Calculated properties

At the PBEsol level, Co_i migration in α-aluminum oxide in No. 167 (path: the lowest for long-range travel within one plane, charge +1) (remark: not checked against measurements) shows a migration barrier of 2.86 eV and a pressure derivative of the migration barrier, dE_m/dP of 5.4 Å³.

At the ωB97M-V//ωB97X-D3(BJ) level, gas-phase negative ion formation via e⁻ + VBr2 → VBr + Br⁻ (remark: not checked against measurements) shows a thermodynamic threshold (T = 0 K) of 0.75 eV.

According to scalar-relativistic PBE0, an isolated neutral Zr–Tc atom pair (lowest state found, referenced to the free atoms) (remark: not checked against measurements) has an interaction energy ΔE_int at 0.3 Å of 10325.4 eV, an interaction energy ΔE_int at 0.35 Å of 6996.1 eV, an interaction energy ΔE_int at 0.4 Å of 4981.4 eV, an interaction energy ΔE_int at 0.45 Å of 3496.5 eV, an interaction energy ΔE_int at 0.5 Å of 2508.4 eV and an interaction energy ΔE_int at 0.6 Å of 1402.7 eV.

At the RPBE on r²SCAN geometries level, an additional molybdenum atom in the amorphous Ni55W45 matrix (optimized from starting points in the largest free-volume pockets, avg. over sites) (remark: the same calculation in r2SCAN missed its lab check; a learned potential made the glass; other atoms move most in some hops; single hops understate the barrier to diffusion) shows a lowest single-hop migration barrier of 2.02 eV.

According to PBEsol, polar orthorhombic (Pca21) HfO2 with Sr on 3.12% of the cation sites and compensating vacancies on 1.56% of the O sites ((111) film at +3% biaxial strain, one quasi-random Hf31SrO63 cell, single domain, axis 1 the long one and 3 along the polarization as counted from fluorite) (remark: not checked against measurements) has an elastic constant C44 of 69 GPa, an elastic constant C55 of 39 GPa and an elastic constant C66 of 83 GPa.

According to r²SCAN, a gallium self-interstitial adjacent to an aluminum-for-gallium substitution in β-gallium(III) oxide in No. 12 (charge state +1, at the Ga site coordinated by 4 O at 1.84–1.87 Å) has a mean Bader charge on the 2 Ga atoms in the higher-valued of 2 groups at 3.3 Å from the defect centre of 2.00 e, an average Bader charge of 2 O atoms 3.7 Å from the defect center of -1.30 e, an average Bader charge of 2 Ga atoms 3.8 Å from the defect center of 1.90 e, an average Bader charge of 4 O atoms 4.2 Å from the defect center of -1.30 e, a Bader partial charge q on one gallium atom lying 4.2 Å from the defect center of 2.00 e and a Bader partial charge q on one oxygen atom lying 5.6 Å from the defect center of -1.31 e.

At the r²SCAN+rVV10 level, isolated Sn atom on a suspended pristine 1T-PtSe2 monolayer (remark: not checked against measurements) shows a penetration barrier through the sheet from the most stable site of 2.25 eV.

At the rev-vdW-DF2 level, the dissociation of Mo(HBr)NBr* into MoNBr* and HBr* on Mo/N-terminated β-Mo2N(001) (remark: this method missed its lab check) shows a forward barrier E_a,fwd, referenced to the adsorbed reactant of 0.23 eV.

At the scalar-relativistic PBE0 level, an isolated pair of neutral Ar and Au atoms (lowest electronic state found, relative to the separate atoms) (remark: not checked against measurements) shows an interaction energy ΔE_int at 0.7 Å of 655.4 eV, an interaction energy ΔE_int at 0.8 Å of 392.1 eV, an interaction energy ΔE_int at 0.9 Å of 239.8 eV, an interaction energy ΔE_int at 1 Å of 151.0 eV, an interaction energy ΔE_int at 1.1 Å of 97.40 eV and an interaction energy ΔE_int at 1.2 Å of 63.79 eV.

According to PBEsol, randomly placed Si vacancies in TiSi2 in Fddd (6.2 per 100 lattice sites, or 9% of the Si sites) has a r.m.s. atomic displacement √⟨u²⟩ relative to the lattice sites of 0.16 Å and a largest principal strain against the perfect crystal at equal volume (in any cell, uncertain by up to 2 points) of 1.0 %.

At the r²SCAN+rVV10 level, the reaction O-[C6H15Si]* + HfCl4 → O-HfCl3* + [C6H15Si]Cl at a full inhibitor layer of butyl(dimethylamino)dimethylsilane (bound by SiMe2(nBu)(NMe2) + H* → SiC6H15* + C2H7N; 2.1 per nm²) on OH-terminated amorphous SiO2 (4.1 OH nm⁻²) (supercell area of 1.45 nm²) (remark: one patch of a glass that a learned potential made; the slab has a lower form) shows a Bader charge on the reacting O atom in the transition state of -1.58 e, a Bader charge on the reacting Si atom in the transition state of 2.84 e, a Bader charge on the reacting Hf atom in the transition state of 2.54 e and a Bader charge on the reacting Cl atom in the transition state of -0.68 e.

According to r²SCAN+rVV10, SiH2(NMe2)2 adsorbed on bare Cu(111) (molecularly adsorbed at 1.14 per nm²) (remark: this method missed its lab check) has an electronic adsorption energy ΔE_ads, exothermic negative of -1.53 eV.

According to scalar-relativistic LDA, an isolated neutral Ne–Kr atom pair (lowest state found, referenced to the free atoms) (remark: the same calculation in r2SCAN missed its lab check on noble gases' repulsion below 80 eV) has an interaction energy ΔE_int at 2.8 Å of 0.007 eV and an interaction energy ΔE_int at 3 Å of -0.020 eV.

According to scalar-relativistic r²SCAN, an isolated neutral Ru–In atom pair (spin-polarized (unrestricted), lowest state found) has an expectation value of the S² operator with the atoms 2.4 Å apart of 3.85.

According to scalar-relativistic Hartree-Fock, an isolated neutral Sr–Sn atom pair (spin-polarized (unrestricted), lowest state found) (remark: unlike r2SCAN's) has a net number of unpaired electrons at 0.45 Å of 6, a net number of unpaired electrons at 0.5 Å of 6 and a net number of unpaired electrons at 2 Å of 2.

At the r²SCAN level, a Ga atom (bonded to 5 O; 3.91 Å from the defect) at interstitial H (charge -1; as H on metal; nearest metals Zn at 1.7 Å, Zn at 1.9 Å, In at 2.2 Å, Ga at 2.7 Å and Ga at 3.1 Å) in InGaZnO4 (amorphous, quench rate = 3 K/ps) (remark: not checked against measurements; a learned potential made the glass; usually not the lowest form at this charge; includes a lasting rearrangement of the glass; without the cell's charged background, about 0.2 eV higher per unit of positive charge; with the core hole its sign may differ) shows an initial-state ΔBE(Ga 1s) vs. the Ga mean in the defect-free film of 0.13 eV and an initial-state Ga 1s core-level shift (CLS) from the same atom's binding energy in the pristine structure of 0.15 eV.